{"compound": "lead zinc titanium oxide (Pb₃ZnTi₄O₁₂)", "space_group": "No. 146", "method": "r2SCAN meta-GGA", "net spin moment [Bohr magnetons per atom]": 0.00}
{"compound": "YMo15C8", "space_group": "P1", "method": "r2SCAN meta-GGA", "net spin moment [Bohr magnetons per atom]": 0.00}
{"compound": "mercury tantalum oxide (HgTa₂O₆)", "space_group": "No. 60", "method": "r2SCAN meta-GGA", "formation enthalpy [eV/atom]": -2.48}
{"compound": "Sc₅Te₄Se₄", "space_group": "No. 1", "system": "(011)-oriented surface", "method": "r2SCAN+rVV10", "surface energy γ [J m-2]": 0.52}
{"compound": "lutetium vanadium oxide (LuVO₄)", "space_group": "No. 12", "method": "r2SCAN+rVV10", "net spin moment [Bohr magnetons per atom]": 0.00}
{"compound": "Pd2InSe", "space_group": "Fm-3m", "method": "r2SCAN meta-GGA", "net spin moment [Bohr magnetons per atom]": 0.00}
{"compound": "Cu7Si2", "space_group": "C2/c", "system": "(001) surface, slab: large", "method": "r2SCAN meta-GGA", "E_ads(H) from r2SCAN [eV]": 0.23}
{"compound": "CsCa₂NH₂", "space_group": "No. 164", "method": "r2SCAN+rVV10", "G-modulus [GPa]": 28, "elastic modulus [GPa]": 69}
{"compound": "Ga₂SiSe", "space_group": "No. 33", "system": "(210)-oriented surface", "method": "r2SCAN meta-GGA", "surface energy γ [J m-2]": 0.66}
{"compound": "YScNb₁₈V₁₈C₃₈", "space_group": "No. 148", "method": "r2SCAN meta-GGA", "formation enthalpy [eV/atom]": -0.53}
{"compound": "Y₄Pt₉Al₂₄ intermetallic", "space_group": "No. 12", "system": "(010)-oriented surface", "method": "r2SCAN meta-GGA", "E_vac − EF [eV]": 4.29}
{"compound": "LiLaO(O₂)", "space_group": "No. 14", "method": "r2SCAN meta-GGA", "bulk modulus B [GPa]": 80}
{"compound": "BaCo3N2", "space_group": "P-3m1", "method": "r2SCAN meta-GGA", "formation enthalpy [eV/atom]": -0.13}
{"compound": "lanthanum neodymium oxide (La₁₃Nd₆O₂₈)", "space_group": "No. 160", "method": "r2SCAN meta-GGA", "average volume per atom [Å³ per atom]": 16.2}
{"compound": "Cu₂MgSiSe₃S", "space_group": "No. 31", "method": "r2SCAN+rVV10", "formation enthalpy [eV/atom]": -0.68}
{"compound": "CsOs₁₂Si₁₀Sb₂", "space_group": "No. 123", "method": "r2SCAN meta-GGA", "Wulff-shape surface energy Σγ_hkl A_hkl/ΣA_hkl [J m-2]": 0.61, "area fraction of the dominant facet family in the Wulff shape [%]": 76, "degree of flatness of the equilibrium particle shape": 6.2, "elongation of the Wulff polyhedron": 1, "degree of sphericity of the equilibrium crystal habit": 0.56, "energy of formation of a 5 nm nanocrystal [eV/atom]": -0.153}
{"compound": "CaNiGa₂ intermetallic", "space_group": "No. 63", "system": "(041)-oriented surface, no spin", "method": "r2SCAN meta-GGA", "E_vac − EF [eV]": 3.53}
{"compound": "actinium scandium oxide (Ac₄Sc₃O₁₀)", "space_group": "No. 14", "method": "r2SCAN meta-GGA", "average volume per atom [Å³ per atom]": 14.8}
{"compound": "magnesium scandium zirconium nitride (Mg₆ScZr₅N₁₂)", "space_group": "No. 119", "method": "r2SCAN meta-GGA", "G-modulus [GPa]": 129, "elastic modulus [GPa]": 317}
{"compound": "wurtzite-kesterite Ag₂ZnSiS₄", "method": "r2SCAN meta-GGA", "average volume per atom [Å³ per atom]": 20.8}
{"compound": "GeO2", "space_group": "Cm", "system": "interstitial Ag", "method": "r2SCAN meta-GGA", "remark": "may include the filling of a band", "binding energy of a single interstitial Ag atom [eV]": -1.06}
{"compound": "yttrium gold aluminum oxide (Y₂AuAlO₅)", "space_group": "No. 157", "method": "r2SCAN meta-GGA", "formation enthalpy [eV/atom]": -3.05}
{"compound": "TaFeOsAl intermetallic", "space_group": "No. 216", "method": "r2SCAN meta-GGA", "formation enthalpy [eV/atom]": -0.46}
{"compound": "zinc rhodium oxide (ZnRh₄O₈)", "space_group": "No. 44", "system": "(211)-oriented surface", "method": "r2SCAN meta-GGA", "surface energy γ [J m-2]": 1.28}